{"formula": "RuNiAl12", "sg": "#38", "case": "neutral Ru antisite on the Al site (Ru_{Al}) (next to 10 Al and 1 Ru), 42-site supercell, all Δμ = 0 relative to the elemental phases", "xc": "PBEsol", "defect formation energy [eV]": -1.69}
{"formula": "SrAg7Zn5", "sg": "#5", "case": "neutral Ag-site vacancy (V_{Ag}) (next to 7 Ag, 1 Sr and 6 Zn), 26-site supercell, all Δμ = 0 relative to the elemental phases", "xc": "PBEsol", "defect formation energy [eV]": 0.97}
{"formula": "CaAu7", "sg": "Fm-3m", "case": "neutral Au vacancy (next to 10 Au and 2 Ca), 32-atom cell, Au-rich", "xc": "HSE06", "remark": "doubtful: it includes the strain energy of another functional's geometry", "defect formation energy [eV]": 0.47}
{"formula": "MgTiZn6", "sg": "#123", "case": "neutral Mg-site vacancy (V_{Mg}), 32-site supercell, all Δμ = 0 relative to the elemental phases", "xc": "HSE06", "remark": "doubtful: it includes the strain energy of another functional's geometry", "defect formation energy [eV]": 0.91}
{"formula": "Ta4FeP", "sg": "#124", "case": "neutral Fe-site vacancy (V_{Fe}), 24-site supercell, all Δμ = 0 relative to the elemental phases", "xc": "PBEsol", "defect formation energy [eV]": 2.78}
{"formula": "TiMo4S8Se2", "case": "neutral Ti-on-Mo antisite (site 2 of 4) in a sheet, 30-atom cell, from the pure elements", "xc": "HSE06", "remark": "doubtful: it includes the strain energy of another functional's geometry", "defect formation energy [eV]": -0.88}
{"formula": "RbK2LaBr6", "sg": "R3", "case": "neutral K interstitial, 40-atom cell, from the pure elements", "xc": "r2SCAN", "defect formation energy [eV]": 0.02}
{"formula": "HfZrCr4", "sg": "F-43m", "case": "neutral Cr-on-Hf antisite, 24-atom cell, from the pure elements", "xc": "MS2", "remark": "doubtful: it includes the strain energy of another functional's geometry", "defect formation energy [eV]": 1.72}
{"formula": "Cs2ZnF5", "sg": "#123", "case": "neutral F-site vacancy (V_{F}) (5-fold site), 32-site supercell, all Δμ = 0 relative to the elemental phases", "xc": "PBEsol", "defect formation energy [eV]": 0.48}
{"formula": "MgCdZnO3", "sg": "P2/m", "case": "neutral Zn vacancy (site 1 of 2), 24-atom cell, from the pure elements", "xc": "PBEsol", "defect formation energy [eV]": 3.68}
{"formula": "In2Ga2P3Sb", "sg": "#1", "case": "neutral P-site vacancy (V_{P}) (next to 2 Ga and 2 In), 32-site supercell, all Δμ = 0 relative to the elemental phases", "xc": "PBEsol", "remark": "doubtful: it includes the strain energy of another functional's geometry", "defect formation energy [eV]": 1.58}
{"formula": "PtPd", "sg": "#187", "case": "neutral Pd antisite on the Pt site (Pd_{Pt}), Pt-rich environment, 36 atoms per supercell", "xc": "optPBE-vdW", "remark": "doubtful: it includes the strain energy of another functional's geometry", "defect formation energy [eV]": -0.03}
{"formula": "Sn6Ge7Si3", "sg": "#6", "case": "neutral native Si interstitial (Si_{i}), 32-site supercell, all Δμ = 0 relative to the elemental phases", "xc": "r2SCAN", "defect formation energy [eV]": 2.29}
{"formula": "KGeVCl6", "sg": "#149", "case": "neutral native Cl interstitial (Cl_{i}), 27-site supercell, all Δμ = 0 relative to the elemental phases", "xc": "r2SCAN", "defect formation energy [eV]": -0.49}
{"formula": "ScTeI", "sg": "#156", "case": "neutral Te-site vacancy (V_{Te}), 27-site supercell, all Δμ = 0 relative to the elemental phases", "xc": "MACE-MPA-0+D3(BJ) (machine-learned potential)", "defect formation energy [eV]": 2.69}
{"formula": "Ca3SnF2", "sg": "#63", "case": "neutral F-site vacancy (V_{F}), 24-site supercell, all Δμ = 0 relative to the elemental phases", "xc": "LDA", "remark": "doubtful: it includes the strain energy of another functional's geometry", "defect formation energy [eV]": 6.75}